Computed values

crystal	space group	case	theory	calculated energy gap [eV]
SrCuP(11-20) surface	P-6m2	t_film = 6.1 Å	DFT (PBEsol)	0.27